First-principles data

Ca5AgGa2 (I4/mcm, No. 140) by r2SCAN → cell volume per atom 29.4 A^3/atom
BiWO4F (C2/m) by r2SCAN → cell volume per atom 17.9 A^3/atom
KTlBeCl4 (P2_1/m, No. 11) by r²SCAN+rVV10 → cell volume per atom 25.3 A^3/atom
Ti4WBi2 (I4/mcm) by r2SCAN → cell volume per atom 21.1 A^3/atom